Q: What does PBEsol give for Mg3Rh2Ni in Cmmm?
A: The electrical resistivity at 300 K is 6.0 μΩ·cm.

Q: What does PBEsol give for NbRh2 in P6_3/mmc?
A: The electrical resistivity at 300 K is 66.1 μΩ·cm.

Q: What does r2SCAN give for Zr2VC2N in P-3m1?
A: The electrical resistivity at 300 K is 92.4 μΩ·cm.

Task: estimate the PBEsol result for AgCuZn2 in Pmmn (using the PdCuZn2 cell parameters).
Answer: electrical resistivity at 300 K 4.6 μΩ·cm

Q: What does PBEsol give for rock-salt TiN in Fm-3m (+1.2% (111) biaxial strain)?
A: The electrical resistivity at 300 K is 15.4 μΩ·cm.
Experimentally, unstrained TiN (Fm-3m) has a resistivity of 21.7 μΩ cm (bulk).

Q: What does PBEsol give for TiNbP2 in P-3m1 (on the lattice of TiWP2)?
A: The electrical resistivity at 300 K is 25.0 μΩ·cm.

Q: What does PBEsol give for Ta5V in Cmmm?
A: The electrical resistivity at 300 K is 20.3 μΩ·cm.

Task: estimate the r2SCAN result for Mg2LaZn3 in P6/mmm.
Answer: electrical resistivity at 300 K 38.2 μΩ·cm

Q: What does PBEsol give for CaY2Al9 in R-3m?
A: The electrical resistivity at 300 K is 34.6 μΩ·cm.

Q: What does r2SCAN give for PdPtGeSi in Pmc2_1?
A: The electrical resistivity at 300 K is 20.1 μΩ·cm.

Task: estimate the PBEsol result for Ca4Au in Pm-3m (using the Ca4Ni cell parameters).
Answer: electrical resistivity at 300 K 19.6 μΩ·cm

Q: What does PBEsol give for TaNbWMo3 in Pm (remark: doubtful: it relaxed to a cell whose proportions differ from the given one's by over 8%)?
A: The electrical resistivity at 300 K is 4.2 μΩ·cm.

Q: What does PBEsol give for TiAl2Si in I4/mmm?
A: The electrical resistivity at 300 K is 30.1 μΩ·cm.

Task: estimate the PBEsol result for TaCuGe in P4/nmm.
Answer: electrical resistivity at 300 K 36.6 μΩ·cm

Task: estimate the PBEsol result for PdIrGe in P6_3mc.
Answer: electrical resistivity at 300 K 10.1 μΩ·cm

Task: estimate the r2SCAN result for TiNb2Ta2N5 in P3m1 (using the TiNb2Mo2N5 cell parameters).
Answer: electrical resistivity at 300 K 41.3 μΩ·cm